Calculated properties

Within HISS, a single Cl-for-O substitution in amorphous-phase InGaZnO4 (at an O site originally bonded to Zn at 1.97 Å, In at 2.06 Å, In at 2.20 Å, In at 2.21 Å) (remark: a learned potential made the glass; not checked against measurements; one site in one model) is found to have an Ec − ε(+/-) of -0.02 eV.